{"compound": "AsBO3", "space_group": "No. 198", "method": "r2SCAN", "enthalpy of formation [eV/atom]": -1.9}
{"compound": "Ag3SbTe3", "space_group": "No. 9", "method": "r²SCAN+rVV10", "enthalpy of formation [eV/atom]": -0.1}
{"compound": "Mo5P3S2", "space_group": "No. 187", "method": "PBE", "enthalpy of formation [eV/atom]": -0.5}
{"compound": "lithium tantalum sulfide LiTaS3", "space_group": "No. 63", "method": "r2SCAN", "enthalpy of formation [eV/atom]": -1.2}
{"compound": "Br3Eu5O5", "space_group": "No. 156", "method": "PBE", "enthalpy of formation [eV/atom]": -2.7}
{"compound": "lanthanum iridium silicide LaIrSi", "space_group": "No. 129", "method": "PBE", "enthalpy of formation [eV/atom]": -0.9}
{"compound": "RbReF5", "space_group": "P4/mmm", "method": "r²SCAN+rVV10", "enthalpy of formation [eV/atom]": -2.6}
{"compound": "Ba2K2OTe2", "space_group": "No. 139", "method": "r2SCAN", "enthalpy of formation [eV/atom]": -1.9}
{"compound": "barium calcium thorium oxide BaCaThO4", "space_group": "No. 26", "method": "r2SCAN", "enthalpy of formation [eV/atom]": -3.4}
{"compound": "CsMgNbO4", "space_group": "F-43m", "method": "r²SCAN+rVV10", "enthalpy of formation [eV/atom]": -2.8}
{"compound": "NaO6Si2V pyroxene", "method": "r²SCAN+U", "enthalpy of formation [eV/atom]": -2.9}
{"compound": "YbZnSn intermetallic", "space_group": "No. 186", "method": "r2SCAN", "enthalpy of formation [eV/atom]": -0.6}
{"compound": "NSiTh3", "space_group": "No. 62", "method": "r2SCAN", "enthalpy of formation [eV/atom]": -0.9}
{"compound": "PbMgGe2O6", "space_group": "R-3", "method": "r²SCAN+rVV10", "enthalpy of formation [eV/atom]": -2.0}
{"compound": "cesium tantalum vanadium bromide Cs2TaVBr6", "space_group": "No. 164", "method": "r²SCAN+U+rVV10", "enthalpy of formation [eV/atom]": -1.4}
{"compound": "CLi5N3", "space_group": "No. 187", "method": "r2SCAN", "enthalpy of formation [eV/atom]": -0.6}
{"compound": "BrCd4RbS4", "space_group": "No. 156", "method": "r2SCAN", "enthalpy of formation [eV/atom]": -1.0}
{"compound": "CaAgSn intermetallic", "space_group": "No. 187", "method": "r2SCAN", "enthalpy of formation [eV/atom]": -0.6}
{"compound": "cesium gold cadmium arsenide Cs2Au2CdAs2", "space_group": "No. 12", "method": "r2SCAN", "enthalpy of formation [eV/atom]": -0.5}
{"compound": "BrEu2HO", "space_group": "No. 67", "method": "r2SCAN", "enthalpy of formation [eV/atom]": -2.1}
{"compound": "ZrPdAuIn intermetallic", "space_group": "No. 216", "method": "r2SCAN", "enthalpy of formation [eV/atom]": -0.6}
{"compound": "potassium manganese iodide K2MnI6", "space_group": "No. 14", "method": "r2SCAN", "enthalpy of formation [eV/atom]": -1.0}
{"compound": "iron nickel beryllium silicide Fe2NiBe4Si2", "space_group": "No. 70", "method": "r2SCAN", "enthalpy of formation [eV/atom]": -0.3}
{"compound": "HoRhSn intermetallic", "space_group": "No. 189", "method": "PBE", "enthalpy of formation [eV/atom]": -0.9}